First-principles data

formula, theory, remark, result
P-3m1 ZrS2(0001) on P-3m1 SnSe2(0001), r²SCAN+rVV10, -, work of separation 0.286 J/m²; shortest distance across the interface 3.72 Å; interface dipole (ID) -0.0385 eV
Fm-3m Pt(100) deposited on R-3m NaInS2(10-14), r²SCAN+rVV10, this method failed a lab check: work of separation, work of separation 1.80 J/m²
Fm-3m Pd(110) deposited on F-43m LiZnP(110), r²SCAN+rVV10, this method failed a lab check: work of separation, work of separation 2.71 J/m²
P63/mmc PdTe(10-10) deposited on C2/m Nb2Se(001), r²SCAN+rVV10, -, work of separation 0.885 J/m²; shortest distance across the interface 2.88 Å; contact potential difference Φ(PdTe) − Φ(Nb2Se) 1.32 eV
Fdd2 Au2O3(010) deposited on R-3m RbTmO2(10-14), r²SCAN+rVV10, -, work of separation 1.41 J/m²; shortest distance across the interface 2.02 Å; interface dipole (ID) 2.53 eV
Pm-3m FeCo(110) deposited on Fm-3m CsH(110), r²SCAN+rVV10, this method failed a lab check: work of separation, work of separation 1.28 J/m²
I4/mmm ZrAl3(001) on Cmcm InVO4(011), r²SCAN+rVV10, this method failed a lab check: work of separation, work of separation 1.75 J/m²
I4/mmm TiAl3(001) deposited on R-3m CuGaO2(01-12), r²SCAN+rVV10, this method failed a lab check: work of separation, work of separation 2.06 J/m²
P42/nmc HfO2(001) deposited on Cmc21 Si2N2O(110), r²SCAN+rVV10, -, work of separation 2.82 J/m²; shortest distance across the interface 1.66 Å; interface dipole (ID) -0.148 eV
Fm-3m NiO(100) on P4/nmm BaZrN2(001), r²SCAN+rVV10, -, work of separation 1.21 J/m²; shortest distance across the interface 2.16 Å; interface dipole (ID) 2.45 eV
Pnma SrTa2O6(100) deposited on R3c BiFeO3(11-20), r²SCAN+rVV10, -, work of separation 2.31 J/m²; shortest distance across the interface 1.91 Å; interface dipole (ID) -0.239 eV
C2/m Gd3BiO3(100) on P63/m Si3N4(10-10), r²SCAN+rVV10, -, work of separation 2.15 J/m²; shortest distance across the interface 1.65 Å; interface dipole (ID) -1.83 eV
P42/nmc Zn3P2(001) deposited on Cmcm DyCl3(001), r²SCAN+rVV10, -, work of separation 0.146 J/m²; shortest distance across the interface 2.64 Å; interface dipole (ID) 0.540 eV
Fm-3m RbH(100) deposited on Fm-3m CsF(100), r²SCAN+rVV10, -, work of separation 0.403 J/m²; shortest distance across the interface 2.88 Å; interface dipole (ID) 0.532 eV
film of Mo(110) on Al-terminated LiAlO2(101) (γ-LiAlO2 type), r²SCAN+rVV10, this method failed a lab check: a work of adhesion's change between two substrates, work of separation 2.14 J/m²; work of adhesion (capped at twice the metal surface energy) 2.14 J/m²; equilibrium contact angle 111 degrees
Pm-3n Nb3Sn(100) deposited on Pm-3n Nb3Ge(100), r²SCAN+rVV10, -, work of separation 4.83 J/m²; shortest distance across the interface 2.59 Å; contact potential difference Φ(Nb3Sn) − Φ(Nb3Ge) -0.386 eV
"P4/nmm HfSiS(001) deposited on Fm-3m Cu(110), fit 4", r²SCAN+rVV10, -, work of separation 1.45 J/m²; shortest distance across the interface 2.19 Å; contact potential difference Φ(HfSiS) − Φ(Cu) 0.134 eV
Fm-3m YP(100) deposited on P212121 Ag2GeO3(001), r²SCAN+rVV10, this method failed a lab check: work of separation, work of separation 1.97 J/m²
Im-3m Na(100) deposited on I4/mmm ZrAl3(001), r²SCAN+rVV10, -, work of separation 1.03 J/m²; shortest distance across the interface 2.98 Å; contact potential difference Φ(Na) − Φ(ZrAl3) -1.57 eV
"Fm-3m HoAs(100) deposited on Fm-3m Pd(100), fit 3", r²SCAN+rVV10, -, work of separation 3.12 J/m²; shortest distance across the interface 2.70 Å; contact potential difference Φ(HoAs) − Φ(Pd) -1.19 eV
P-4m2 InGaP2(112) [zincblende (110)] deposited on Fm-3m Rb2Se(110), r²SCAN+rVV10, -, work of separation 0.719 J/m²; shortest distance across the interface 2.64 Å; interface dipole (ID) 2.35 eV
Fm-3m HoN(100) deposited on R-3 BaSnF6(11-20), r²SCAN+rVV10, -, work of separation 0.974 J/m²; shortest distance across the interface 2.15 Å; interface dipole (ID) -0.610 eV
I-42d AgAlTe2(101) deposited on P63/mmc MoTe2(0001), r²SCAN+rVV10, -, work of separation 0.214 J/m²; shortest distance across the interface 3.10 Å; interface dipole (ID) 0.200 eV
R-3m RbTmO2(0001) on F-43m GaAs(100), r²SCAN+rVV10, -, work of separation 0.318 J/m²; shortest distance across the interface 3.70 Å; interface dipole (ID) -2.41 eV